DFT results

According to DFT (r2SCAN), YRhGa5 (P4/mmm) has an ε′(633 nm) of 1.2 and an imaginary dielectric function ε_2(633 nm) of 25.
At the DFT (r2SCAN) level, MnRh₄AuGa₂ (P4/mmm) shows a shortest Mn–Rh distance of 2.61 angstrom, a shortest Rh–Ga distance of 2.61 angstrom and a shortest Rh–Au distance of 2.68 angstrom.
According to r2SCAN+SOC, KTl₃Br₄ (Cmmm) has a valence-band spin splitting of 0.00 meV, a k-linear spin-splitting coefficient of the valence band of 0.00 eV Å, a conduction-band spin splitting of 0.00 meV and a linear spin-splitting coefficient of the conduction band of 0.00 eV Å.
At the DFT (r2SCAN) level, Zr₅Ga₂Si₂ (Cmce) shows a resistivity–mean free path product along the worst axis of 46.6 ×10⁻¹⁶ Ω m².
According to DFT (r2SCAN), Fe₄PdPt₃ (Pmmm) (remark: metallic, and in good metals electrons carry most of the heat) has a Pugh's ratio B/G of 2.48, a longitudinal wave velocity of 4.82 km s⁻¹, a v_t of 2.47 km s⁻¹, an average acoustic velocity of 2.77 km s⁻¹, a Debye temperature (Θ_D) of 343 K and a minimum lattice contribution to the thermal conductivity of 0.94 W/m·K.
Measurements on CoSn (P6/mmm) find a formation enthalpy of -30.1 kJ/mol (298 K). At the DFT (r2SCAN) level, CoSn (P6₃/mmc) shows an E_form of 0.09 eV atom⁻¹.
At the DFT (r2SCAN) level, Sc3Zn4Ga4 (Immm) shows a wavelength of the dip in reflectivity of 490 nm and a reflectance R(λ_dip) of 51 %.
According to DFT (r2SCAN), BaAu₃Ge (P4/nmm) has an occupation n_5p per Ba atom of 6.0, an occupied Ba 5p band center relative to the Fermi level of -13.94 eV, an occupation n_5d per Au atom of 9.7, an occupied Au 5d band center relative to the Fermi level of -4.75 eV, an occupation n_4s per Ge atom of 1.6 and an occupied Ge 4s band center relative to the Fermi level of -9.11 eV.
According to r2SCAN+rVV10, Rb₃Na₃CaBr₈ (R3̄m) has a formation energy relative to the convex hull of 35 meV per atom, an E_coh of 3.29 eV atom⁻¹ and a density ρ of 3.29 g/cm³.
At the DFT (r2SCAN) level, SrRhPdAs₂ (I4̄m2) shows a mean atoms-in-molecules (AIM) basin volume for Sr of 18.2 Å^3, a mean atoms-in-molecules (AIM) basin volume for Rh of 19.6 Å^3, a mean atoms-in-molecules (AIM) basin volume for Pd of 18.9 Å^3 and a mean atoms-in-molecules (AIM) basin volume for As of 21.0 Å^3.
According to DFT (r2SCAN), Li₂AgF₄ (C2/c) has a shortest Li–F distance of 1.97 angstrom and a shortest Ag–F distance of 2.09 angstrom.
According to r2SCAN+rVV10, Mg(ClO2)2·6H2O (P42/nmc) has an average volume per atom of 10.6 Å3/atom.
According to r2SCAN+U+rVV10, SrCa₂MnCl₈ (P2/m) has a V_zz(Sr) of 4.07 ×10²¹ V/m², an EFG asymmetry parameter η at the Sr site of 0.42, a magnitude of e²qQ/h at the Sr site of 30.0 MHz, a frequency of the uppermost Sr NQR line of 4.92 MHz, a V_zz(Ca) of 0.64 ×10²¹ V/m² and an EFG asymmetry parameter η at the Ca site of 0.91.
According to DFT (r2SCAN), KNaAgPS4 (I-4) has a V_zz(K) of -0.57 ×10²¹ V/m², an EFG asymmetry parameter η at the K site of 0.00, a magnitude of e²qQ/h at the K site of 0.834 MHz, a frequency of the uppermost K NQR line of 0.417 MHz, a V_zz(Na) of 1.27 ×10²¹ V/m² and an EFG asymmetry parameter η at the Na site of 0.00.
According to DFT (r2SCAN), CoFeS₄ (P2/m) has a shear modulus G of 98.0 GPa, a modulus of elasticity of 236 GPa, a Poisson ratio (ν) of 0.21, a density ρ of 4.83 g/cm³, a B of 134 GPa and a universal anisotropy index A^U of 0.25.
According to r2SCAN+rVV10, BaGdCuSe₃ (Cmcm) has an electron effective mass along a of 0.38 m_0, an electron effective mass along b of 0.83 m_0 and a c-axis electron effective mass of 0.94 m_0.